Q: What does DFT (r2SCAN) give for N1 Ni6 Y3 (space group P21/m)?
A: The mass per unit volume is 6.83 g cm⁻³, the E_hull (compound itself excluded from the hull) is 258 meV per atom, the cohesive energy of the solid is 4.92 eV/atom and the electronic DOS g(EF) is 0.53 per eV per atom.

Q: What does DFT (r2SCAN) give for Cu3 S5 Ti2 Tl1 (space group P-6m2)?
A: The bulk elastic modulus is 59 GPa.

Task: estimate the r2SCAN+rVV10 result for F1 S4 Ti3 (space group C2/m).
Answer: mass per unit volume 3.61 g cm⁻³, E_hull (compound itself excluded from the hull) 106 meV per atom, cohesive energy of the solid 5.39 eV/atom and electronic DOS g(EF) 0.49 per eV per atom

Q: What does DFT (r2SCAN) give for Ir1 Mn3 (space group I4/mmm)?
A: The calculated band gap is 0.00 eV.
Measurements on Ir1 Mn3 (L12 (AuCu3 type), Pm-3m) find a band gap of 0 eV (metallic, no gap).

Task: estimate the DFT (r2SCAN) result for Cr1 Si3 (space group P-1).
Answer: mass per unit volume 4.05 g cm⁻³, E_hull (compound itself excluded from the hull) 92 meV per atom, cohesive energy of the solid 4.48 eV/atom and electronic DOS g(EF) 0.05 per eV per atom

Task: estimate the DFT (r2SCAN) result for C2 Cu5 S1 (space group P3).
Answer: mass per unit volume 6.15 g cm⁻³, E_hull (compound itself excluded from the hull) 76 meV per atom, cohesive energy of the solid 4.71 eV/atom and electronic DOS g(EF) 0.18 per eV per atom

Task: estimate the the RPA on the rivals' mixture (on r2SCAN's orbitals) result for Li5 N1 (space group C2/c).
Answer: ΔE_RPA relative to the competing phase mixture 48 meV per atom

Task: estimate the DFT (r2SCAN) result for N2 Ta1 Ti2 (space group C2/m).
Answer: mass per unit volume 8.82 g cm⁻³, E_hull (compound itself excluded from the hull) 11 meV per atom, cohesive energy of the solid 6.94 eV/atom and electronic DOS g(EF) 0.42 per eV per atom

Task: estimate the r2SCAN+rVV10 result for TaO2(NO3) (space group P21/c).
Answer: magnetic moment 0.00 μB/atom

Task: estimate the hybrid DFT (HSE06) result for Ga2 N4 Sn1 Zn1 (space group Pmn21).
Answer: calculated band gap 2.08 eV

Q: What does r2SCAN+rVV10, by a search for non-collinear orders give for C1 Mn2 N2 S2 (space group C2/m)?
A: The M_tot (noncollinear) is 0.00 μB per formula unit.

Q: What does r2SCAN+rVV10 give for Zn3HfPN5 (space group P21/c)?
A: The formation energy is -0.73 eV/atom.